Calculated properties

r²SCAN gives ordered ZrTaPt₂Si₀.₅Ge₁.₅ in P1 (superlattice with 2/2 periodicity) a mean distance from Ta to its 15 nearest neighbours of 3.038 Å.